Computed values

| formula | symmetry | functional | distance between the nearest nickel and aluminum atoms [Å] | distance between the nearest lanthanum and nickel atoms [Å] |
|---|---|---|---|---|
| LaNiAl4 | Pmma, orthorhombic | r2SCAN | 2.30 | 3.12 |